First-principles data

1. MgCd2Se3 (space group Imm2): r2SCAN meta-GGA electron-phonon coupling strength calculated with r2SCAN at a hole concentration of 0.1 per atom 0.29, Allen–Dynes log-average phonon frequency (0.1 holes/atom, r2SCAN) 6.4 meV, superconducting critical temperature T<sub>c</sub> at a hole doping of 0.1 per atom (anisotropic theory, r2SCAN) 0.0 K, r2SCAN superconducting transition temperature at a doping of 0.1 holes per atom 0.0 K
2. TiTeS (space group P3m1): r2SCAN+rVV10, from the Fermi surface mean free-carrier plasma frequency ω<sub>pl</sub> 1.69 eV
3. Ba5Ta4O15 (space group P-3m1): G0W0@r2SCAN p-type Fermi surface complexity factor N<sub>v</sub>*K* from G0W0 1.3, assured p-type complexity factor calculated with G0W0 1.3, assured hole density-of-states effective mass (G0W0) 3.76 m0
4. YAu<sub>6</sub>Si<sub>2</sub> (112) (space group P4/mmm): r2SCAN meta-GGA electron work function 4.71 eV
5. CsTlMnCl4 (space group P4/nmm): r2SCAN+U formation energy from the elements -1.72 eV per atom
6. wurtzite-stannite Cu<sub>2</sub>MgSiSe<sub>4</sub>: strained cells' stresses (r2SCAN+rVV10) longitudinal elastic modulus (AMSET input) 102 GPa
7. GaNb<sub>4</sub>Se<sub>8</sub> (space group F-43m): r2SCAN meta-GGA crystallographic density D<sub>x</sub> 6.17 g/cm3, decomposition energy ΔE<sub>d</sub> (compound minus competing phases) 10 meV/atom, cohesive energy 4.72 eV per atom, electronic DOS g(E<sub>F</sub>) 0.57 per eV per atom
8. SrBi<sub>2</sub>Te<sub>4</sub> (space group R-3m): DFT (PBEsol) crystallographic density D<sub>x</sub> 6.97 g/cm3, decomposition energy ΔE<sub>d</sub> (compound minus competing phases) 34 meV/atom